With DFT-LDA, we obtain for a freestanding sheet of ordered Sn0.5Ge0.5Se2 (space group P2/m, No. 10) (1L) a VBM depth below vacuum of 5.94 eV.
With PBEsol+D3(BJ), we obtain for a (11-20)-oriented ZnSiN2 surface (space group P3m1, No. 156) (film thickness 9.1 Å) a VBM depth below vacuum of 5.17 eV.
Calculations on a (100)-oriented ferroelectric orthorhombic ZrO2 surface (film thickness 10.6 Å) with HSE06@PBE yield a VBM depth below vacuum of 8.32 eV.
Calculations on a freestanding sheet of MoAsF (space group R3m, No. 160) (3 layers thick) with HSE03 (remark: doubtful) yield a VBM depth below vacuum of 6.15 eV.